Calculated properties

Q: What does r²SCAN+rVV10 give for a (001) slab of monoclinic C6H6Cl2FeN2S2 (C2/c, no. 15) (terminated by S over H)?
A: The moment within spheres of topmost atoms (Fe) is 3.43 μB.

Task: estimate the r²SCAN+rVV10 result for trigonal CaAt2 (calcium astatide) (P-3m1, no. 164).
Answer: layer electron affinity 2.54 eV, layer thickness between outermost nuclei 3.74 Å, layer strain when freed 0.0 %, layer spacing in the crystal 7.21 Å and shortest contact between layers 4.35 Å